Computed values

Al3O3N (R-3m), free carriers (electrons); HSE06 + spin-orbit coupling; thermoelectric power (TEP) at room temperature with doping of 1e+18 per cubic centimetre -368 uV/K; thermoelectric power (TEP) at room temperature with doping of 1e+19 per cubic centimetre -181 uV/K; thermoelectric power (TEP) at room temperature with doping of 1e+20 per cubic centimetre -53 uV/K
Ba3Sr3As4P2 (P-62m), free carriers (electrons); r2SCAN + spin-orbit coupling (remark: The undoped crystal's own electrons and holes change the coefficient by 10 μV/K or more up to 10¹⁸ per cm³ at 600 K and up to 10¹⁹ at 900 K, and the second set's often at heavier doping and lower temperature too. Those values hang on the gap, and on giving electrons and holes the same relaxation time. r2SCAN usually makes a gap too narrow. HSE06 gives these bands a gap of 0.87 eV); thermoelectric power (TEP) at room temperature with doping of 1e+18 per cubic centimetre -416 uV/K; thermoelectric power (TEP) at room temperature with doping of 1e+19 per cubic centimetre -226 uV/K; thermoelectric power (TEP) at room temperature with doping of 1e+20 per cubic centimetre -85 uV/K; thermoelectric power (TEP) at room temperature with doping of 1e+21 per cubic centimetre -36 uV/K